ReScC<sub>2</sub> (space group R3m) by DFT-r2SCAN => crystal density 9.74 g/cm³, ΔE vs. competing phases 60 meV atom⁻¹, cohesive energy 7.09 eV per atom, D(E<sub>F</sub>) 0.05 per eV per atom
MnNi<sub>2</sub>LiO<sub>4</sub> (space group P1) by PBE+U => crystal density 5.27 g/cm³
V3CN (space group Fddd) by DFT-r2SCAN => crystal density 5.93 g/cm³, ΔE vs. competing phases 56 meV atom⁻¹, cohesive energy 6.15 eV per atom, D(E<sub>F</sub>) 0.59 per eV per atom
Th(SeO3)2 (space group C2/c) by r2SCAN+rVV10 => crystal density 5.77 g/cm³, ΔE vs. competing phases 21 meV atom⁻¹, cohesive energy 5.20 eV per atom
RbFeTe2 (space group C2/c) by r2SCAN+rVV10 => crystal density 4.73 g/cm³, ΔE vs. competing phases -13 meV atom⁻¹, cohesive energy 3.32 eV per atom
Ba3PdPt5 (space group P-3m1) by DFT-r2SCAN => crystal density 12.94 g/cm³, ΔE vs. competing phases -7 meV atom⁻¹, cohesive energy 5.13 eV per atom, D(E<sub>F</sub>) 0.38 per eV per atom
SrBaO<sub>2</sub> (space group P4/mmm) by DFT-r2SCAN => crystal density 5.51 g/cm³, ΔE vs. competing phases 30 meV atom⁻¹, cohesive energy 5.22 eV per atom
Pb<sub>2</sub>Ca<sub>3</sub>Sr (space group Pn-3m) by DFT-r2SCAN => crystal density 4.49 g/cm³, ΔE vs. competing phases 59 meV atom⁻¹, cohesive energy 2.96 eV per atom